Calculated properties

LC-ωPBE-D3(BJ)/SMD//B3LYP-D4 run on aqueous cleavage of the Sb-O bond of Sb(OH)2-OSb(OH)2 (a cluster model of the native oxide of a III-V compound of Sb) by OH⁻, explicit solvation by 3 further H2O, 1 mol dm⁻³ etchant, by an associative mechanism (remark: this method missed its lab check; the change with temperature is unreliable) finished: log10 k (Eyring, per bond, k in s⁻¹, 80 °C, 1 M etchant) = 6.9
PBE0-D3(BJ)/SMD//B3LYP-D4 run on the aqueous cleavage of the Si-O bond of Si(OSiH3)2(OH)-OSiH3 (a cluster model of SiO2) by NH2OH (by its O), 3 further explicit waters, etchant at 1 mol/L, associative path (remark: this method missed its lab check; the change with temperature is unreliable) finished: log10 k (Eyring, per bond, k in s⁻¹, 80 °C, 1 M etchant) = -2.2
ωB97M-V/C-PCM//B3LYP-D4 run on aqueous cleavage of the Si-H bond of Si(SiH3)3-H (a cluster model of silicon) by two HF, 3 additional explicit water molecules, 1 M preassociated etchant, direct pathway without adduct formation (remark: this method missed its lab check; the change with temperature is unreliable) finished: log10 of the per-bond transition state theory rate in s⁻¹ at 80 °C with 1 M preformed etchant complex = -5.5
PBE0-D3(BJ)/SMD//B3LYP-D4 run on Si cluster model SiH2(OH)-SiH2OH undergoing Si-Si oxidation by aqueous peroxyacetic acid, multistep oxidation in 1 M etchant with 3 extra explicit solvent waters (remark: this method missed its lab check; the change with temperature is unreliable) finished: log10 k (Eyring, per bond, k in s⁻¹, 80 °C, 1 M etchant) = 2.2
LC-ωPBE-D3(BJ)/SMD//B3LYP-D4 run on the aqueous cleavage of the Ga-N bond of GaCl2(H2O)-NH2 (a cluster model of GaN) by acid hydrolysis with H3O⁺, 3 further explicit waters, etchant at 1 mol/L, hydrolysis (remark: this method missed its lab check; the change with temperature is unreliable; the metal has fewer neighbors than in many solids, so may react far more easily than its film; the metal may hold too few waters; ωB97M-V's barriers on metals are below measured ones) finished: log10 k (Eyring, per bond, k in s⁻¹, 80 °C, 1 M etchant) = 1.8, log10 k (Eyring, per bond, k in s⁻¹, 160 °C, 1 M etchant) = 2.2
PBE0-D3(BJ)/SMD//B3LYP-D4 run on HF-induced Si–N bond scission at the Si(NH2)2-NH unit of the silicon nitride model ring Si(NH2)2NH(SiH2NH) in water, explicit solvation by 3 further H2O, 1 mol dm⁻³ etchant, by an associative mechanism (remark: this method missed its lab check; the change with temperature is unreliable; probably overstates the barrier, as another protonated group would leave first; ωB97M-V's Si-N barriers are far below those from measured etch rates) finished: log10 k (Eyring, per bond, k in s⁻¹, 80 °C, 1 M etchant) = 9.7
LC-ωPBE-D3(BJ)/SMD//B3LYP-D4 run on aqueous-phase scission of the silicon–nitrogen bond in Si(CH3)(OH)2-NHSiH3 (a molecular model for SiCN) by HF, explicit solvation by 3 further H2O, 1 mol dm⁻³ etchant, by an associative mechanism (remark: this method missed its lab check; the change with temperature is unreliable; ωB97M-V's Si-N barriers are far below those from measured etch rates) finished: log10 k (Eyring, per bond, k in s⁻¹, 80 °C, 1 M etchant) = 3.9
r²SCAN-D4/SMD//B3LYP-D4 run on aqueous oxidation of the Si-H bond of Si(SiH3)(PH2)(OH)-H (a cluster model of silicon with phosphorus) by peracetic acid, multistep oxidation in 1 M etchant with 3 extra explicit solvent waters (remark: this method missed its lab check; the change with temperature is unreliable) finished: log10 k (Eyring, per bond, k in s⁻¹, 80 °C, 1 M etchant) = 2.0
DLPNO-CCSD(T)/CBS//B3LYP-D4 plus ωB97M-V/SMD solvation run on Si-O scission by HF2⁻ (aqueous, HSQ cluster model SiH2(OH)-OSiH3), explicit solvation by 3 further H2O, 1 mol dm⁻³ etchant, by an associative mechanism (remark: this method missed its lab check; the change with temperature is unreliable) finished: log10 k (Eyring, per bond, k in s⁻¹, 80 °C, 1 M etchant) = 4.6
r²SCAN-D4/SMD//B3LYP-D4 run on reaction in water in which ethaneperoxoic acid oxidizes the germanium cluster model Ge(GeH3)2(OH)-H at its Ge–H bond, oxidation in a single elementary step, 1 molar etchant, 3 more waters included explicitly (remark: this method missed its lab check; the change with temperature is unreliable; B3LYP-D4 and ωB97M-V disagree, so the saddle may be misplaced; ωB97M-V's barriers for Ge and SiGe are far above those from measured etch rates) finished: log10 k (Eyring, per bond, k in s⁻¹, 80 °C, 1 M etchant) = 3.6
PBE0-D3(BJ)/SMD//B3LYP-D4 run on aqueous GeH(SiH3)(OH)-SiH3 + F⁻ reaction (Ge–Si cleavage, SiGe cluster model), direct mechanism with no adduct intermediate, 3 additional explicit waters, etchant concentration 1 mol/L (remark: this method missed its lab check; the change with temperature is unreliable; ωB97M-V's barriers for Ge and SiGe are far above those from measured etch rates) finished: log10 k (Eyring, per bond, k in s⁻¹, 80 °C, 1 M etchant) = -9.2
PBE0-D3(BJ)/SMD//B3LYP-D4 run on aqueous cleavage of the Zn-O bond of Zn(OH)(H2O)2-OZn(OH)(H2O)2 (a cluster model of an oxide of In, Ga, Zn or Sn, such as IGZO or ITO) by acetic acid, 3 additional explicit waters, etchant concentration 1 mol/L, via initial coordination of the entering group to the metal (remark: this method missed its lab check; the change with temperature is unreliable; the metal has fewer neighbors than in many solids, so may react far more easily than its film; the metal may hold too few waters; ωB97M-V's barriers on metals are below measured ones; forms with a further bridge, which can be much lower, were left out) finished: log10 k (Eyring, per bond, k in s⁻¹, 80 °C, 1 M etchant) = 9.2
PBE0-D3(BJ)/SMD//B3LYP-D4 run on wet-etch step in which aqueous OH⁻ cleaves SiCl2(OH)-Cl at the Si-Cl bond, explicit solvation by 3 further H2O, 1 mol dm⁻³ etchant, by an associative mechanism (remark: this method missed its lab check; the change with temperature is unreliable) finished: log10 k (Eyring, per bond, k in s⁻¹, 80 °C, 1 M etchant) = 1.9
r²SCAN-D4/SMD//B3LYP-D4 run on the aqueous cleavage of the Zr-N bond of Zr(OH)3-NH2 (a cluster model of the oxidised surface of a nitride of Zr) by HF, 3 further explicit waters, etchant at 1 mol/L, a path on which the metal first binds the new group (remark: this method missed its lab check; the change with temperature is unreliable; the metal has fewer neighbors than in many solids, so may react far more easily than its film; the metal may hold too few waters; ωB97M-V's barriers on metals are below measured ones) finished: log10 k (Eyring, per bond, k in s⁻¹, 80 °C, 1 M etchant) = 6.1
ωB97M-V/C-PCM//B3LYP-D4 run on aqueous Ge(SiH3)(OH)2-SiH3 + F⁻ reaction (Ge–Si cleavage, SiGe cluster model), direct mechanism with no adduct intermediate, 6 additional explicit waters, etchant concentration 1 mol/L (remark: this method missed its lab check; the change with temperature is unreliable; ωB97M-V's barriers for Ge and SiGe are far above those from measured etch rates) finished: log10 k (Eyring, per bond, k in s⁻¹, 80 °C, 1 M etchant) = -6.0
PBE0-D3(BJ)/SMD//B3LYP-D4 run on the aqueous cleavage of the Si-N bond of Si(NHSiH3)(NH2)2-NHSiH3 (a cluster model of silicon nitride) by HF2⁻, 3 further explicit waters, etchant at 1 mol/L, associative path (remark: this method missed its lab check; the change with temperature is unreliable; probably overstates the barrier, as another protonated group would leave first; ωB97M-V's Si-N barriers are far below those from measured etch rates) finished: log10 k (Eyring, per bond, k in s⁻¹, 80 °C, 1 M etchant) = 4.4
DLPNO-CCSD(T)/CBS//B3LYP-D4 plus ωB97M-V/SMD solvation run on B-O bond cleavage in [BF3-OH]⁻ by HF in aqueous solution, direct mechanism with no adduct intermediate, 3 additional explicit waters, etchant concentration 1 mol/L (remark: this method missed its lab check; the change with temperature is unreliable) finished: log10 k (Eyring, per bond, k in s⁻¹, 80 °C, 1 M etchant) = -3.8
ωB97M-V/C-PCM//B3LYP-D4 run on aqueous cleavage of the Si-Cl bond of Si(OSiH3)(OH)2-Cl (a cluster model of SiO2 with leftover Cl) by water (helped by HF), explicit solvation by 3 further H2O, 1 mol dm⁻³ etchant, by an associative mechanism (remark: this method missed its lab check; the change with temperature is unreliable) finished: log10 k (Eyring, per bond, k in s⁻¹, 80 °C, 1 M etchant) = 3.6
LC-ωPBE-D3(BJ)/SMD//B3LYP-D4 run on aqueous cleavage of the Si-C bond of Si(OH)3-CH2Cl (a cluster model of a low-k film, as made or after a plasma) by F⁻, explicit solvation by 3 further H2O, 1 mol dm⁻³ etchant, by an associative mechanism (remark: this method missed its lab check; the change with temperature is unreliable) finished: log10 k (Eyring, per bond, k in s⁻¹, 80 °C, 1 M etchant) = -10.5
LC-ωPBE-D3(BJ)/SMD//B3LYP-D4 run on Ge–Sn bond cleavage in Ge(OH)3-SnH3 (a cluster model of GeSn) by HF2⁻ in aqueous solution, explicit solvation by 3 further H2O, 1 mol dm⁻³ etchant, by an associative mechanism (remark: this method missed its lab check; the change with temperature is unreliable) finished: log10 k (Eyring, per bond, k in s⁻¹, 80 °C, 1 M etchant) = -8.2
ωB97M-V/C-PCM//B3LYP-D4 run on HF-induced Si–N bond scission at the Si(OH)2-NH unit of the silicon nitride model ring Si(OH)2NH(SiH2NH) in water, direct mechanism with no adduct intermediate, 3 additional explicit waters, etchant concentration 1 mol/L (remark: this method missed its lab check; the change with temperature is unreliable; ωB97M-V's Si-N barriers are far below those from measured etch rates) finished: log10 k (Eyring, per bond, k in s⁻¹, 80 °C, 1 M etchant) = 4.3
PBE0-D3(BJ)/SMD//B3LYP-D4 run on hydrolysis of the In–P bond in the InP cluster model In(OH)2(H2O)-PH2 by H2O in aqueous solution, neat H₂O, hydrolytic route, 2 added explicit H₂O (remark: this method missed its lab check; the change with temperature is unreliable; the metal has fewer neighbors than in many solids, so may react far more easily than its film; the metal may hold too few waters; ωB97M-V's barriers on metals are below measured ones) finished: common logarithm of the transition-state theory (TST) rate per bond per second in pure water at 80 °C = 0.5, common logarithm of the transition-state theory (TST) rate per bond per second in pure water at 160 °C = 1.0
DLPNO-CCSD(T)/CBS//B3LYP-D4 plus ωB97M-V/SMD solvation run on the aqueous cleavage of the Si-Si bond of Si(SiH3)(OH)2-SiH3 (a cluster model of silicon) by HCl, 3 further explicit waters, etchant at 1 mol/L, its parts already together, direct path with no adduct (remark: this method missed its lab check; the change with temperature is unreliable) finished: log10 of the per-bond transition state theory rate in s⁻¹ at 80 °C with 1 M preformed etchant complex = -5.5
LC-ωPBE-D3(BJ)/SMD//B3LYP-D4 run on aqueous cleavage of the Si-N bond of Si(OPO(OH)2)(OH)2-NHSiH3 (a cluster model of nitride in phosphoric acid) by HF with H3O⁺, microsolvated by 3 additional H2O, c(preassociated etchant) = 1 mol/L, associative path (remark: this method missed its lab check; the change with temperature is unreliable; ωB97M-V's Si-N barriers are far below those from measured etch rates) finished: log10 of the per-bond transition state theory rate in s⁻¹ at 80 °C with 1 M preformed etchant complex = 9.7
r²SCAN-D4/SMD//B3LYP-D4 run on aqueous cleavage of the Si-Sb bond of SiH2(OH)-SbH2 (a cluster model of antimony-doped silicon) by HF, explicit solvation by 3 further H2O, 1 mol dm⁻³ etchant, by an associative mechanism (remark: this method missed its lab check; the change with temperature is unreliable) finished: log10 k (Eyring, per bond, k in s⁻¹, 80 °C, 1 M etchant) = 4.1
PBE0-D3(BJ)/SMD//B3LYP-D4 run on aqueous-phase scission of the zirconium–oxygen bond in Zr(OH)3-OZr(OH)3 (a molecular model for ZrO2) by H2SO4, via initial addition of the incoming ligand to the metal, 1 M etchant as a preformed complex, 3 added explicit waters (remark: this method missed its lab check; the change with temperature is unreliable; the metal has fewer neighbors than in many solids, so may react far more easily than its film; the metal may hold too few waters; ωB97M-V's barriers on metals are below measured ones; forms with a further bridge, which can be much lower, were left out) finished: log10 of the per-bond transition state theory rate in s⁻¹ at 80 °C with 1 M preformed etchant complex = 6.6, log10 of the per-bond transition state theory rate in s⁻¹ at 160 °C with 1 M preformed etchant complex = 7.8
r²SCAN-D4/SMD//B3LYP-D4 run on aqueous-phase Ge–Ge cleavage reaction of GeF3-GeH3 (a cluster model for Ge) with F⁻, explicit solvation by 3 further H2O, 1 mol dm⁻³ etchant, by an associative mechanism (remark: this method missed its lab check; the change with temperature is unreliable; ωB97M-V's barriers for Ge and SiGe are far above those from measured etch rates) finished: log10 k (Eyring, per bond, k in s⁻¹, 80 °C, 1 M etchant) = -6.3
PBE0-D3(BJ)/SMD//B3LYP-D4 run on the aqueous cleavage of the Si-Si bond of Si(OSiH3)(SiH3)(OH)-SiH3 (a cluster model of silicon with oxygen) by water, 3 further explicit waters, in pure water, associative path (remark: this method missed its lab check; the change with temperature is unreliable) finished: common logarithm of the transition-state theory (TST) rate per bond per second in pure water at 80 °C = -0.8, common logarithm of the transition-state theory (TST) rate per bond per second in pure water at 160 °C = 0.1
DLPNO-CCSD(T)/CBS//B3LYP-D4 plus ωB97M-V/SMD solvation run on Ga–P bond scission in Ga(OH)2(H2O)-PH2, a molecular model of GaP, via acidic hydrolysis with H3O⁺ in water, 2 additional explicit water molecules, 1 M etchant, hydrolysis (remark: this method missed its lab check; the change with temperature is unreliable; the metal has fewer neighbors than in many solids, so may react far more easily than its film; the metal may hold too few waters; ωB97M-V's barriers on metals are below measured ones) finished: log10 k (Eyring, per bond, k in s⁻¹, 80 °C, 1 M etchant) = 2.3, log10 k (Eyring, per bond, k in s⁻¹, 160 °C, 1 M etchant) = 4.1
PBE0-D3(BJ)/SMD//B3LYP-D4 run on the aqueous cleavage of the Si-H bond of SiH(SiH3)2-H (a cluster model of silicon) by acid hydrolysis with H3O⁺, 3 further explicit waters, etchant at 1 mol/L, direct path with no adduct (remark: this method missed its lab check; the change with temperature is unreliable; probably too high, as the hydronium must stay beside the bond) finished: log10 k (Eyring, per bond, k in s⁻¹, 80 °C, 1 M etchant) = -8.4, log10 k (Eyring, per bond, k in s⁻¹, 160 °C, 1 M etchant) = -6.2
LC-ωPBE-D3(BJ)/SMD//B3LYP-D4 run on H3PO4-promoted aqueous Si–Cl hydrolysis in Si(SiH3)3–Cl (a model cluster for Si after halogen etching), explicit solvation by 3 further H2O, 1 mol dm⁻³ etchant, by an associative mechanism (remark: this method missed its lab check; the change with temperature is unreliable) finished: log10 k (Eyring, per bond, k in s⁻¹, 80 °C, 1 M etchant) = 5.4, log10 k (Eyring, per bond, k in s⁻¹, 160 °C, 1 M etchant) = 5.1
ωB97M-V/C-PCM//B3LYP-D4 run on aqueous cleavage of the Hf-N bond of Hf(NH2)3-NHHf(NH2)3 (a cluster model of a nitrogen-rich nitride of Hf) by HCl, via initial addition of the incoming ligand to the metal, 1 M etchant as a preformed complex, 3 added explicit waters (remark: this method missed its lab check; the change with temperature is unreliable; rough, as its top isn't a saddle; the metal has fewer neighbors than in many solids, so may react far more easily than its film; the metal may hold too few waters; ωB97M-V's barriers on metals are below measured ones; forms with a further bridge, which can be much lower, were left out) finished: log10 of the per-bond transition state theory rate in s⁻¹ at 80 °C with 1 M preformed etchant complex = 3.2